Sc3Zr6C8 [P-31m]
functional: r2SCAN
shear modulus: 133 GPa
Young's modulus (Y): 316 GPa

BiLi2AsS4 [P21, #4]
functional: r2SCAN+D4
shear modulus: 12 GPa
Young's modulus (Y): 32 GPa

TiO2(B) [C2/m]
functional: r2SCAN
shear modulus: 67 GPa
Young's modulus (Y): 182 GPa
experiment: TiO2 (P42/mnm): shear modulus = 111.5 GPa (polycrystal, 298 K, density 4250 kg/m3, read from graph); TiO2 (rutile, P42/mnm): Young's modulus = 283 GPa (ceramic)

Zr3C2Bi2 [R-3m, #166]
functional: r2SCAN
shear modulus: 28 GPa
Young's modulus (Y): 73 GPa